{"formula": "orthorhombic ZnPt3Sb2", "sg": "Cmcm", "xc": "DFT (r2SCAN)", "volume [Å³ per atom]": 19.4}
{"formula": "monoclinic Mo7W5", "sg": "P2/m", "case": "neutral W antisite on the Mo site (W_{Mo}) (site 4 of 4), Mo-rich environment, 24 atoms per supercell", "xc": "hybrid DFT (HSE06)", "remark": "doubtful: it includes the strain energy of another functional's geometry", "formation energy [eV]": 0.00}
{"formula": "Ba3Ir4Ge16", "sg": "Fmmm", "case": "Y substituting for Ba (18-fold site), 1 in 6", "xc": "r2SCAN+rVV10", "density of states within about 0.4 eV of the Fermi level [states/eV per atom]": 0.417}
{"formula": "tetragonal Al2BAs3", "sg": "I-4m2", "xc": "hybrid DFT (HSE06)", "computed band gap [eV]": 1.50}